Calculated properties

[r2SCAN+D3(BJ)-ATM] Sr2Pd4SnSb3 (P-4m2), neutral O interstitial, 30-atom cell, from the pure elements: formation enthalpy = -2.20 eV
[LDA] W5Mo3 (Pmm2), neutral O interstitial, 32-atom cell, W-rich (remark: doubtful: it includes the strain energy of another functional's geometry): formation enthalpy = -1.11 eV
[r2SCAN+D3(BJ)] CsAsH (C2/m), neutral H vacancy, 54-atom cell, from the pure elements: formation enthalpy = 0.55 eV
[r²SCAN] Zn₆S₅Se (C2), neutral point defect V_S (site 2 of 3), 36-atom host supercell, chemical potentials taken from the elemental phases: formation enthalpy = 4.08 eV
[HSE06] scandium copper silicide (Sc₃Cu₄Si₂) (P6̄2m), neutral point defect V_Si, 27-atom host supercell, chemical potentials taken from the elemental phases (remark: doubtful: it includes the strain energy of another functional's geometry): formation enthalpy = 2.43 eV
[optB88-vdW] In₅AlAs₂Sb₄ (P1), neutral point defect V_Sb (site 4 of 4), 36-atom host supercell, chemical potentials taken from the elemental phases (remark: doubtful: it includes the strain energy of another functional's geometry): formation enthalpy = 2.14 eV
[r²SCAN] intermetallic MgLa₂Sn₉ (P4/mmm), neutral point defect V_Sn (site 2 of 4), 24-atom host supercell, chemical potentials taken from the elemental phases: formation enthalpy = 0.80 eV
[LDA] B₃Si (Imma), neutral point defect Bᵢ, B-rich limit, 32-atom supercell (remark: doubtful: it includes the strain energy of another functional's geometry): formation enthalpy = 3.29 eV
[HSE06] Cd₅ZnS₃Se₃ (Cm), neutral point defect V_Cd (site 2 of 5), 24-atom host supercell, chemical potentials taken from the elemental phases (remark: doubtful: it includes the strain energy of another functional's geometry): formation enthalpy = 4.30 eV
[HSE06] Zn₃Se₂Te (P3m1), neutral point defect Se_Te, 24-atom host supercell, chemical potentials taken from the elemental phases (remark: doubtful: it includes the strain energy of another functional's geometry): formation enthalpy = -0.67 eV
[r²SCAN] barium scandium zirconium oxide (Ba₃Sc₂ZrO₉) (P3̄m1), neutral point defect V_O (next to 2 Sc), 30-atom host supercell, chemical potentials taken from the elemental phases: formation enthalpy = -0.32 eV
[PBEsol] gallium titanium oxide (Ga₂Ti₂O₇) (P2₁/c), neutral point defect Ga_Ti, 44-atom host supercell, chemical potentials taken from the elemental phases: formation enthalpy = 5.73 eV